In-Ga-Zn oxide (amorphous, 3:1:1 metal atomic ratio), O atom (bonded to 3 In and 1 Zn; 3.09 Å from the defect) at an O vacancy holding one H (charge +1; as H on metal; the missing O was bonded to 3 In and 1 Zn; nearest metals In at 2.1 Å, In at 2.2 Å, Zn at 2.6 Å, In at 2.7 Å and Zn at 2.9 Å) by DFT (r2SCAN) (remark: not checked against measurements; a learned potential made the glass; without the cell's charged background, about 0.2 eV higher per unit of positive charge; with the core hole its sign may differ) => initial-state O 1s binding energy relative to the average for oxygen in the defect-free film 0.11 eV, O 1s binding energy shift in the initial-state approximation, relative to the same atom without the defect -0.05 eV
In-Ga-Zn oxide (amorphous, 2:1:3 metal atomic ratio), O atom (bonded to 2 In and 2 Zn; 3.94 Å from the defect) at an O vacancy holding two H (charge +2; as one H on metal and a hydroxyl; the missing O was bonded to 4 In; nearest metals In at 2.2 Å, In at 2.2 Å, In at 2.5 Å, Zn at 3.0 Å and In at 3.1 Å) by DFT (r2SCAN) (remark: not checked against measurements; a learned potential made the glass; includes a lasting rearrangement of the glass; without the cell's charged background, about 0.2 eV higher per unit of positive charge; with the core hole its sign may differ) => initial-state O 1s binding energy relative to the average for oxygen in the defect-free film 0.15 eV, O 1s binding energy shift in the initial-state approximation, relative to the same atom without the defect 0.21 eV
amorphous ternary oxide containing indium and zinc in a mole ratio of 1 to 2, O atom (bonded to 1 In and 3 Zn; 3.19 Å from the defect) at an O vacancy holding one H (charge +1; as H on metal; the missing O was bonded to 1 In and 3 Zn; nearest metals Zn at 1.9 Å, Zn at 2.0 Å, In at 2.3 Å, Zn at 2.6 Å and Zn at 3.4 Å) by DFT (r2SCAN) (remark: not checked against measurements; a learned potential made the glass; without the cell's charged background, about 0.2 eV higher per unit of positive charge; with the core hole its sign may differ) => initial-state O 1s binding energy relative to the average for oxygen in the defect-free film 0.05 eV, O 1s binding energy shift in the initial-state approximation, relative to the same atom without the defect -0.01 eV
amorphous Ga-Zn oxide (Ga:Zn = 1:2), O atom (bonded to 1 Ga and 2 Zn; to 1 Ga and 3 Zn without the defect; 2.80 Å from the defect) at interstitial H (charge +1; as a hydroxyl; nearest metals Zn at 2.4 Å, Zn at 2.5 Å, Ga at 2.6 Å, Zn at 2.7 Å and Ga at 3.4 Å) by DFT (r2SCAN) (remark: not checked against measurements; a learned potential made the glass; includes a lasting rearrangement of the glass; without the cell's charged background, about 0.2 eV higher per unit of positive charge; with the core hole its sign may differ) => initial-state O 1s binding energy relative to the average for oxygen in the defect-free film -0.44 eV, O 1s binding energy shift in the initial-state approximation, relative to the same atom without the defect -0.75 eV
In-Ga-Zn oxide (amorphous, 1:2:1 metal atomic ratio), O atom (bonded to 1 In and 2 Ga; to 1 In, 2 Ga and 1 Zn without the defect; 2.66 Å from the defect) at an O vacancy holding one H (charge +1; as H on metal; the missing O was bonded to 2 In, 1 Ga and 1 Zn; nearest metals Zn at 2.0 Å, In at 2.2 Å, In at 2.3 Å, Ga at 2.5 Å and In at 3.3 Å) by DFT (r2SCAN) (remark: not checked against measurements; a learned potential made the glass; without the cell's charged background, about 0.2 eV higher per unit of positive charge; with the core hole its sign may differ) => initial-state O 1s binding energy relative to the average for oxygen in the defect-free film 0.81 eV, O 1s binding energy shift in the initial-state approximation, relative to the same atom without the defect 0.20 eV
In-Ga-Zn oxide (amorphous, 3:2:1 metal atomic ratio), O atom (bonded to 1 In and 2 Ga; 3.82 Å from the defect) at interstitial H (charge -1; as a hydroxyl; nearest metals Zn at 2.4 Å, Ga at 2.4 Å, Ga at 2.5 Å, Ga at 2.7 Å and In at 2.9 Å) by DFT (r2SCAN) (remark: not checked against measurements; a learned potential made the glass; metals trap two of the electrons, and in HSE06 such forms are almost never as stable as charge +1; includes a lasting rearrangement of the glass; without the cell's charged background, about 0.2 eV higher per unit of positive charge; with the core hole its sign may differ) => initial-state O 1s binding energy relative to the average for oxygen in the defect-free film -0.24 eV, O 1s binding energy shift in the initial-state approximation, relative to the same atom without the defect -0.06 eV
amorphous ternary oxide containing indium and gallium in a mole ratio of 1 to 5, O atom (bonded to 1 In and 2 Ga; 2.85 Å from the defect) (the higher in shift of 2 such) at an O vacancy holding two H (charge +2; as one H on metal and a hydroxyl; the missing O was bonded to 3 Ga; nearest metals Ga at 1.9 Å, Ga at 1.9 Å, Ga at 3.1 Å, Ga at 3.8 Å and Ga at 3.9 Å) by DFT (r2SCAN) (remark: not checked against measurements; a learned potential made the glass; without the cell's charged background, about 0.2 eV higher per unit of positive charge; with the core hole its sign may differ) => initial-state O 1s binding energy relative to the average for oxygen in the defect-free film 0.55 eV, O 1s binding energy shift in the initial-state approximation, relative to the same atom without the defect 0.21 eV
amorphous-phase In2O3, O atom (bonded to 4 In; 3.34 Å from the defect) at interstitial H (charge -1; as a hydroxyl; nearest metals In at 2.4 Å, In at 2.5 Å, In at 2.7 Å, In at 2.9 Å and In at 2.9 Å) by DFT (r2SCAN) (remark: not checked against measurements; a learned potential made the glass; it may ionize in a larger cell; metals trap two of the electrons, and in HSE06 such forms are almost never as stable as charge +1; includes a lasting rearrangement of the glass; without the cell's charged background, about 0.2 eV higher per unit of positive charge; with the core hole its sign may differ) => initial-state O 1s binding energy relative to the average for oxygen in the defect-free film 0.39 eV, O 1s binding energy shift in the initial-state approximation, relative to the same atom without the defect 0.03 eV